{"formula": "LiNiO2", "sg": "P4/mmm", "xc": "PBEsol", "net magnetic moment [μB per atom]": 0.00}
{"formula": "CoF2", "sg": "P42/mnm, No. 136", "case": "strained +2.25% in shear between [100] and [001]", "xc": "PBEsol", "net magnetic moment [μB per atom]": 1.00}
{"formula": "MoVS4", "sg": "P-6m2, No. 187", "xc": "LDA", "net magnetic moment [μB per atom]": 0.00}
{"formula": "NbTi3O8", "sg": "C2/m, No. 12", "xc": "PBE", "net magnetic moment [μB per atom]": 0.04}
{"formula": "Co3Cu4Pt", "sg": "P3m1", "case": "+2.4% biaxial strain in the (0001) plane", "xc": "WC", "net magnetic moment [μB per atom]": 0.62}
{"formula": "MnNiP2S6", "sg": "C2", "xc": "PBEsol", "net magnetic moment [μB per atom]": 0.30}
{"formula": "CuMnSb", "sg": "I-4m2, No. 119", "case": "(001)-plane biaxial strain: +2%", "xc": "PBE", "net magnetic moment [μB per atom]": 0.00}
{"formula": "InVP2Cl2", "sg": "Pm, No. 6", "case": "(100) biaxial strain, ε∥ = +1%, ε⊥ = 0", "xc": "rev-vdW-DF2", "net magnetic moment [μB per atom]": 0.33}